According to r2SCAN, KScZr$_{2}$O$_{6}$ [Imm2, no. 44] has a volume of 13 Å³ per atom.